Calculated properties

At the GGA-PBE level, BaSr2HfTi2O9 (P-3m1) shows an atomic volume of 13.1 Å³ per atom.
At the PET-OMat-S (machine-learned potential) level, a two-dimensional crystal of Al4Ga2Se3S3 (remark: doubtful: the cell and its end members may not have kept one structure) shows an alloy formation energy referenced to the corresponding Al2SeS and Ga2SeS sheets of -14.09 meV/atom.
At the PET-OMat-S (machine-learned potential) level, the (110) surface of TiNbRu2 (P4/mmm) (8.7 Å film) shows a specific surface energy of 2.26 J/m^2.
At the GGA-PBE level, Ga_Ge (6-fold site) in CoNi3Ge2Si2 (Pm) (dopant: Ga, 12.5%) shows a DOS near EF (about ±0.4 eV) of 0.307 states/eV per atom.
According to MACE-MPA-0 (machine-learned potential), Mg2Pd3O8 (P63mc) has a formation enthalpy of -1.24 eV atom⁻¹.
At the PET-OMat-S (machine-learned potential) level, the (010) surface of AlBP2 (Cm) (5.0 Å film) shows a specific surface energy of 0.92 J/m^2.
According to GGA-PBEsol, a neutral S vacancy in Mg4S2SeTe (Cmmm) (32-atom cell) has an average nearest-neighbor outward relaxation at the defect site of 0.079 Å and a maximum atomic displacement in the host lattice of 0.152 Å.
At the GGA-PBEsol level, the fluorite-type cobalt disilicide(111) surface (slab thickness = 18.4 Å) shows a DOS near EF (about ±0.2 eV) of 0.487 states/eV per atom.